Computed values

HSE gives C replacing O, plus added H, near the interface of an amorphous Al2O3 layer on amorphous InGaZnO4 (3.5 Å into the amorphous InGaZnO4 from interface 2) (remark: one site in one model; the glass itself may hold the carrier; the passivant doesn't stay bonded at the defect; includes a wider rearrangement of the stack; an unsure charge correction; this method missed its lab check) a transition level above valence band of amorphous InGaZnO4 (+7/+5) of 2.38 eV.